Simulation summary

| compound | case | theory | remark | energy relative to bulk wurtzite (P63mc) and isolated H<sub>2</sub>O at 0 K [meV per cation] | ΔE<sub>parent</sub>−wz with bulk wurtzite (P63mc) as reference [meV per cation] |
|---|---|---|---|---|---|
| free-standing ZnO (100) thin film of 6 cation layers (body-centred tetragonal, P42/mnm) | orientation referred to a 5.5 Å × 5.5 Å × 3.3 Å cell, 2×1 periodic cell, after adsorption of 2 H<sub>2</sub>O per 36 Å² on each face | PBEsol on r2SCAN+rVV10 geometries | not checked against measurements | 24.0 | 61.9 |